First-principles data

* InGaZnO₄ (amorphous, low density, 5.53 g/cm³), H atom (neighbours Ga at 1.58 Å (which has 3 O), In at 2.13 Å (4 O); nearest O at 2.59 and 2.79 Å) at an O vacancy holding one H (charge 0; as H on metal; the missing O was bonded to 1 In and 2 Ga; nearest metals Ga at 1.7 Å, In at 2.3 Å, Ga at 2.5 Å, Ga at 3.5 Å and Zn at 3.6 Å): r2SCAN meta-GGA (remark: a learned potential made the glass; it may ionize in a larger cell; this form is never the stable one in HSE06) s contribution to the local spin moment in the PAW sphere 0.014 electrons